SevenNet-0 (machine-learned potential) run on Li3AgCl4 [No. 121] finished: Voigt–Reuss–Hill shear modulus = 7.28 GPa, polycrystalline Young's modulus (Hill) = 19.84 GPa, C11 = 29.41 GPa, C12 = 21.32 GPa, C13 = 21.18 GPa, C33 = 29.31 GPa
vdW-DF3-opt1 run on CaNi3Al2 [No. 191] finished: Voigt–Reuss–Hill shear modulus = 69.56 GPa, polycrystalline Young's modulus (Hill) = 173.9 GPa, C11 = 190.3 GPa, C12 = 58.67 GPa, C13 = 78.58 GPa, C33 = 243.8 GPa
SevenNet-l3i5 (machine-learned potential) run on CaLaPdZn2 [No. 44] finished: Voigt–Reuss–Hill shear modulus = 18.34 GPa, polycrystalline Young's modulus (Hill) = 49.28 GPa, Poisson's ratio (Hill) = 0.344, longitudinal sound speed in the polycrystalline material = 3.584 km s⁻¹, polycrystalline transverse sound velocity = 1.749 km s⁻¹, Debye temperature ΘD from the average sound velocity = 205.5 K
PET-OMat-S (machine-learned potential) run on HfWSi [Ima2] finished: Voigt–Reuss–Hill shear modulus = 83.00 GPa, polycrystalline Young's modulus (Hill) = 217.1 GPa, Poisson's ratio (Hill) = 0.308, longitudinal sound speed in the polycrystalline material = 4.764 km s⁻¹, polycrystalline transverse sound velocity = 2.511 km s⁻¹, Debye temperature ΘD from the average sound velocity = 328.9 K